Sc$_3$Ga$_2$N$_5$ (R-3m, No. 166), on the lattice of Sc3In2N5 by PBEsol -> orientationally averaged effective hole mass (harmonic average) 0.573 m_e